First-principles data

Crystal; Symmetry; System; Method; Remark; Closest argon–oxygen distance, charge state +4 [Å]; Closest argon–oxygen distance, charge state +3 [Å]; Closest argon–oxygen distance, charge state 0 [Å]; Closest argon–oxygen distance, charge state -1 [Å]
B-tantalum pentoxide; C2/c; Ar_{i}; DD-RSH-CAM; this charge state isn't settled; 2.54; 2.56; 2.34; 2.34